With r²SCAN, we obtain for GeIr$_4$La$_2$P$_3$ (space group P-4m2) a reflectivity (450 nm) of 41 %, a reflectivity (550 nm) of 42 %, a reflectivity (633 nm) of 45 % and a reflectivity (650 nm) of 45 %.